[rev-vdW-DF2] SiH3 adsorbed on bare Co(0001), coverage 1.19 per nm², intact: shortest bond from adsorbate Si to surface Co = 2.23 Å